Computed values

Compound & Space group & Case & Method & Remark & Result \\
\hline
diamond cubic Si & Fd-3m & Fe on Si's site, net spin 4 μB at charge 0 and 5 μB at charge -1 & HISS & the spin is unsure; from an extrapolated curve; such barriers missed their lab check, and real ones can be far lower & classical barrier for hole capture at charge state -1 (configuration-coordinate diagram) 0.61 eV \\
formation of H₂O and GeF₂(OH)(SiH₃) from H₂O₂ and GeHF₂(SiH₃) in aqueous solution & - & non-ionized species at 1 mol·L⁻¹ in pure water, solvent not modeled explicitly & LC-ωPBE-D3(BJ)/SMD//B3LYP-D4 & checked against only a few measurements & Gibbs free energy of reaction at 25 °C -381.9 kJ mol⁻¹ \\
OH-terminated α-cristobalite SiO₂(101), 4.9 single SiOH/nm² & - & reaction O-MoCl4* + iPrOH → O-MoCl3(OiPr)* + HCl (co-reactant's ligand exchange; following O-H* + MoCl5 → O-MoCl4* + HCl; the grafted Mo is bonded to one O of the surface), periodic surface cell, 1.63 nm² & HSE06-D3(BJ)//r2SCAN+rVV10 & not checked against measurements & adsorption energy prior to reaction, negative for binding -1.11 eV; overall reaction energy, from separated reactants to separated products 0.10 eV; ΔE_rxn from the separated reactants to the separated products, at the most favourable site found -0.45 eV; E_rxn with the gaseous product still adsorbed, relative to the separated reactants -0.24 eV; E_des (product) 0.33 eV \\
Ru(0001), with a quarter layer of O in hcp hollows (2×2) & - & band of the antisymmetric Ru-O stretch of O bonded to three Ru (8 modes per cell), 1.0 nm² cell & DFT-PBEsol & - & average length of the bonds undergoing the stretching vibration 1.995 Å \\
(001) face of bare monoclinic HfO₂ & - & ordered monolayer of the amine C6H7N (R-NH2 → RNH2*, R = phenyl), molecules packed at 2.53 per nm², 2 to a cell & r2SCAN+rVV10 on rev-vdW-DF2 geometries & this kind of calculation missed its lab check; such changes were mostly too negative; includes a rearrangement of the surface & coating-induced work function change Δφ from the vacuum level shift under flat-band conditions -1.51 eV \\
clean amorphous InGaZnO₄ & - & C atom (bonded to F and 2 C, and to Ga of the surface) of intact adsorbed hexafluorobutadiene, adsorbate coverage of 0.86 per nm² & r2SCAN+rVV10 & one small patch, and a learned potential made the glass; a bond of the surface opens & d_C-F 1.39 Å; lower end of the C–C bond-length range 1.51 Å; longest C–C bond length 1.54 Å; d(C–Ga_surf) 2.01 Å; perpendicular height above the outermost heavy atom of the adsorbate-free substrate -0.5 Å \\
α-Al2O3 & R-3c & C on O's site next to interstitial H, charge 0, C1 symmetry & DFT-r2SCAN & - & length of the defect's H-C bond 1.084 Å; net spin magnetic moment 1 Bohr magnetons \\
Ta(NMe2)5 adsorbed on amorphous Si3N4 with 4.3 NH2 and 4.3 NH per nm² & - & adsorbed as the whole molecule, 0.86 per square nanometre & r2SCAN+rVV10 & one small patch, and a learned potential made the glass; the surface is metastable, as it has a lower form & length of the shortest N-H···N H-bond, measured from the surface H atom to the acceptor 2.37 Å; largest Ta-N bond length change upon adsorption 0.038 Å; largest C-H bond length change upon adsorption -0.014 Å \\
wurtzite-phase GaN in which phosphorus occupies 4.17% of the anion positions & - & Ga₄₈P₂N₄₆ periodic cell, no epitaxial constraint, relaxed lattice & DFT-HSE06 & not checked against measurements & static k value perpendicular to the c-axis at fixed strain 9.56; c-axis static dielectric constant, strain-clamped 10.72 \\
orthorhombic Sr₃Tl₅ & Cmcm & structure optimized with r2SCAN, axes chosen so that c > a > b & r2SCAN + SOC & - & resistivity–mean free path product for transport along a, constant-λ approximation 43.4 ×10⁻¹⁶ Ω m²; b-axis ρ₀λ figure of merit in the constant-mean-free-path approximation 36.5 ×10⁻¹⁶ Ω m²; product of bulk resistivity and electron mean free path for current along c, with constant mean free path 48.3 ×10⁻¹⁶ Ω m²; ρ_0λ from the directionally averaged conductivity in the constant-mean-free-path approximation 42.2 ×10⁻¹⁶ Ω m² \\
an isolated pair of neutral Sr and Tc atoms & - & lowest electronic state found, head-on collision, by centre-of-mass energy & scalar-relativistic r2SCAN & not checked against measurements & minimum internuclear distance at a collision energy of 1000 eV 0.656 Å; minimum internuclear distance at a collision energy of 3000 eV 0.4675 Å \\
Ir(EtCp) adsorbed on Si-terminated IrSi(011) (axes b < a < c) & - & - & rev-vdW-DF2 & - & Bader charge on the adsorbate (net) -0.41 e; work function change upon adsorption at one adsorbate per 1.57 nm² -0.77 eV; highest-frequency harmonic mode of the adsorbate 3158 1/cm \\
P at the Σ3(111)[1-10] coherent twin boundary in fcc Rh & - & substituted for Rh, areal solute concentration 1.33 atoms/nm² & PBEsol + Landauer transport & the same calculation in r2SCAN missed its lab check on pure metals' clean boundaries; may not be converged & impurity-induced excess boundary resistance (resistance × area) 0.0825 fΩ m²; ASR (area-specific resistance) 0.160 fΩ m²; average probability of electron reflection 26.1 %; specific Landauer conductance (per unit area) 1.627 ×10¹⁵ S/m² \\
perovskite SrTiO3 with 4 Ba for Sr in 8 formula units & - & one quasi-random cell, (001) film at -1% biaxial strain, space group P42mc, pseudocubic axes a ≤ b & r2SCAN+rVV10 & not checked against measurements; for one orientation of the dopants; the cell is polar, so this may be a frozen ferroelectric's response; omits the quantum motion that keeps real SrTiO3 non-polar; includes local shifts around the defects & ionic polarization calculated from formal charges 19.4 μC cm⁻² \\
N2H4 adsorbed on bare Mo(110) & - & coverage 0.89 per nm², intact & rev-vdW-DF2 & the same calculation in r2SCAN+rVV10 missed its lab check & energy of adsorption, negative when adsorption is favorable -1.75 eV \\
the reaction cyclo[CH2CH2CH2CH2CH2CH2CHCH]* → cyclo[CH2CH2CH2CHCH2CH2CHCH]* + H* on Ir(111) & - & - & optB88-vdW//rev-vdW-DF2 & not checked against measurements & reaction energy at infinite separation of the adsorbed species 0.10 eV \\
tetragonal KCu₂Se₂ & I4/mmm & r2SCAN-relaxed structure & HSE06 + Boltzmann transport with a constant mean free path & not checked against measurements & orbital MR (B ⊥ I, Bλ = 100 T nm, three-axis average) 1.4 %; orbital MR (B ⊥ I, Bλ = 1000 T nm, three-axis average) 41 %; longitudinal Lorentz-force magnetoresistance Δρ/ρ_0 (three-axis mean, B × mean free path = 100 T nm) 0.31 %; longitudinal Lorentz-force magnetoresistance Δρ/ρ_0 (three-axis mean, B × mean free path = 1000 T nm) 4.7 % \\
wurtzite GaN with Mg on 16.7% of the cation sites and Hf on 16.7% of the cation sites & - & stress-free, one quasi-random Ga32Mg8Hf8N48 cell, single domain & DFT (LDA) & not checked against measurements & 33 component of the piezoelectric stress tensor e 1.72 C/m²; 31 component of the piezoelectric stress tensor e -0.54 C/m²; 15 component of the piezoelectric stress tensor e -0.30 C/m²; clamped-film piezoelectric coefficient e31,f -1.34 C/m² \\
an extra Zn atom in porous organosilicate glass (SiCOH) with two methyl groups to three Si & - & charge 0, mean over cells & DFT-r2SCAN & the glass is a bond-switching model & Q_Bader(Zn) at the saddle point of the migration path 0.04 e; total magnetisation at the diffusion saddle point 0 Bohr magnetons; shortest interatomic distance to Zn at the migration transition state 3.05 Å; saddle-point strain energy of the amorphous network during migration 0.01 eV \\
an O vacancy with added F near the interface of amorphous HfO2 on amorphous InGa3Zn2O8 & - & 2.0 Å into the amorphous HfO2 from interface 1 & DFT-r2SCAN & one site in one model; includes a wider rearrangement of the stack; a lower structure may be missing; not checked against measurements & energy released on binding a free F atom, with the Fermi level at the valence-band maximum of amorphous InGa₃Zn₂O₈ 2.51 eV; E_bind of F (isolated-atom reference, positive = stable against loss of the atom), E_F at mid-gap of amorphous InGa₃Zn₂O₈ 3.36 eV; E_b(F) at E_F = E_C of a-InGa₃Zn₂O₈ (vs. free F atom, E_b > 0 means bound) 4.22 eV \\
gaseous TaCl3 & - & name: tantalum trichloride & r2SCAN-D4//ωB97X-D3(BJ) & a ground state's spin is unsure & singlet–triplet electronic energy gap (E_T − E_S) 0.03 eV \\